Within r2SCAN ΔSCF on r2SCAN+rVV10 geometries, a surface Cu atom (bonded to 9 Cu, and to Si of the adsorbate; 0.1 Å above the adsorbate-free surface's top heavy atom) beside reacted Si2Cl6 (split into Cl5Si2 (on Cu) and Cl (on Cu)) on bare Cu(111) (coverage 1.14 per nm²) (remark: its lab check passed, but had no case like this; other products may be lower) is found to have a Cu 2p3/2 core-level binding energy (CLBE, Fermi-level reference, aligned to one measured peak) of 932.64 eV, a Cu 2p3/2 relative binding energy (substrate line set to zero) of -0.16 eV, an initial-state part of BE(Cu 2p3/2) − BE(substrate Cu 2p3/2) of -0.25 eV and a final-state contribution to the Cu 2p3/2 core-level shift relative to the substrate peak of 0.09 eV.